Computed values

| Formula | Symmetry | System | Theory | Result |
|---|---|---|---|---|
| Ti2NbRu4Al | R-3m | biaxially strained by -0.8% in the (11-20) plane | PET-OMat-S (machine-learned potential) | energy relative to the unstrained cell 2.249 meV/atom; mean in-plane stress, positive in tension -3.132 GPa |
| SrAuAs | P63/mmc | biaxially strained by +1.5% in the (10-10) plane | r²SCAN | energy relative to the unstrained cell 3.924 meV/atom; mean in-plane stress, positive in tension 1.651 GPa |
| In4P3As | R-3m | -2.4% biaxial strain in the (10-10) plane | GFN1-xTB (tight binding) | energy relative to the unstrained cell 8.011 meV/atom; mean in-plane stress, positive in tension -2.776 GPa |
| WMoO6 | - | sheet, -1.5% biaxial strain in its plane | PET-MAD-S 1.6 (machine-learned potential) | energy relative to the unstrained cell 6.961 meV/atom; mean in-plane stress, positive in tension -4.337 N/m |
| Pb2SiGe3 | P3m1 | +3% biaxial strain in the (0001) plane | PET-OMat-S (machine-learned potential) | energy relative to the unstrained cell 14.23 meV/atom; mean in-plane stress, positive in tension 2.458 GPa |
| CuAu-ordered InGaSb2 | P-4m2 | +1% biaxial strain in the (001) plane | PBE+D3(BJ) | energy relative to the unstrained cell 1.191 meV/atom; mean in-plane stress, positive in tension 0.607 GPa |
| Li2FeNi3O8 | R-3m | +3% uniaxial strain along [0001] | PET-OMat-S (machine-learned potential) | energy relative to the unstrained cell 4.740 meV/atom; uniaxial stress, positive in tension 5.209 GPa |
| Mg2ZnCl6 | C2/m | biaxially strained by +1% in the (100) plane | LDA | energy relative to the unstrained cell 0.629 meV/atom; mean in-plane stress, positive in tension 0.555 GPa |
| Sn3C2Ge | I-4m2 | ε_[110] = +1.5%, uniaxial | GGA-PBE | energy relative to the unstrained cell 1.238 meV/atom; uniaxial stress, positive in tension 1.502 GPa |
| GeSi3O8 | Pmmm | +2.4% biaxial strain in the (001) plane | PET-OMAD-S+D3(BJ) (machine-learned potential) | energy relative to the unstrained cell 21.83 meV/atom; mean in-plane stress, positive in tension 17.23 GPa |
| TaNb5As2P4 | Imm2 | (001) plane strained biaxially by +1%, remaining dimensions unchanged | GGA-PBEsol | energy relative to the unstrained cell 4.535 meV/atom; mean in-plane stress, positive in tension 4.752 GPa |
| Si2GeSn | Pmm2 | (001) plane strained biaxially by -2.4%, remaining dimensions unchanged | GGA-PBEsol | energy relative to the unstrained cell 14.85 meV/atom; mean in-plane stress, positive in tension -4.266 GPa |
| BaCa2F6 | P-3m1 | biaxially strained by -0.8% in the (0001) plane | PET-OMAD-S+D3(BJ) (machine-learned potential) | energy relative to the unstrained cell 0.642 meV/atom; mean in-plane stress, positive in tension -0.873 GPa |
| SiO2 | Ima2 | (001) plane strained biaxially by +1.6%, remaining dimensions unchanged | GGA-PBEsol | energy relative to the unstrained cell 2.695 meV/atom; mean in-plane stress, positive in tension 1.912 GPa |
| WS2 | - | 2D form, uniaxial strain of +3.2% in the sheet plane, transverse to the shortest primitive vector, no Poisson relaxation | Stillinger-Weber (force field) | energy relative to the unstrained cell 11.15 meV/atom; uniaxial stress, positive in tension 3.851 N/m |
| Sc4AlN5 | R-3m | +2.4% uniaxial strain along [0001], other dimensions held | PET-MAD-S 1.6 (machine-learned potential) | energy relative to the unstrained cell 8.684 meV/atom; uniaxial stress, positive in tension 10.72 GPa |